Calculated properties

* Cd₂TeO₅ [Cmcm, #63]: DFT-r2SCAN formation energy -1.2 eV per atom
* Li2Hg [P6222]: DFT-r2SCAN formation energy -0.3 eV per atom
* KBe4AlAsP3 [Imm2]: r2SCAN+rVV10 formation energy -0.4 eV per atom
* Tl₂HfSi₃O₉ [P6₃/m, #176]: DFT-r2SCAN formation energy -2.8 eV per atom
* Ag3PSe4 [P21212]: r2SCAN+rVV10 formation energy -0.1 eV per atom
* Zr₃NbN₂ [Amm2, #38]: DFT-PBEsol formation energy -1.3 eV per atom
* KNiPb₄ [I4/mcm, #140]: DFT-r2SCAN formation energy -0.1 eV per atom
* MgHg₂CdS₄ [I4̄2m, #121]: r2SCAN+rVV10 formation energy -0.7 eV per atom